Computed values

Crystal, System, Method, Remark, Transition level above valence band of orthorhombic Hf0.5Zr0.5O2 (+2/+1) [eV]
oxygen interstitial near the interface between orthorhombic Hf0.5Zr0.5O2(100) and amorphous SiO2, "1.2 Å into the amorphous SiO2 from interface 1, bonded to 1 O + 1 Si at charge +2, bonded to 1 Hf + 1 Si at charge -2", r2SCAN, one site in one model; one charge is only metastable; includes a wider rearrangement of the stack; the defect moves or rebonds away from this site; its depth differs with its charge; the same calculation in HSE06 missed its lab check, -0.12
O-vacancy defect near the Hf0.5Zr0.5O2(100) (orthorhombic)/Al2O3 (amorphous) interface, "3.4 Å into the amorphous Al2O3 from interface 1, at a site bonded to 3 Al", r2SCAN, one site in one model; one charge is only metastable; the defect moves or rebonds away from this site; a lower structure may be missing; the same calculation in HSE06 missed its lab check, 4.55